Computed values

compound & symmetry & case & theory & result \\
\hline
TlI-type SnS & - & (010) in-plane biaxial strain of +1% & MACE-MPA-0 (machine-learned potential) & ΔE vs. the undeformed cell 1.448 meV atom⁻¹; mean in-plane normal stress in the tension-positive convention 0.902 GPa \\
AlTa$_3$ & P4/mmm, No. 123 & - & MACE-MPA-0 (machine-learned potential) & C$_{44}$ 83.00 GPa; isotropic Poisson ratio (VRH) 0.343; polycrystalline longitudinal sound velocity 4.437 km s⁻¹; transverse acoustic velocity v$_T$ in polycrystalline form 2.167 km s⁻¹; Debye temperature from elastic constants 279.7 K \\
thiourea (CH$_4$N$_2$S) phase VI & Pnma, No. 62 & P = 3 GPa & r2SCAN+D3(BJ)-ATM & average electron effective mass 1.65 mₑ \\
RhLiSe$_2$ & P$\bar{3}$m1, No. 164 & - & DFT-r2SCAN & hole eff. mass (directional harmonic avg.) 0.862 mₑ \\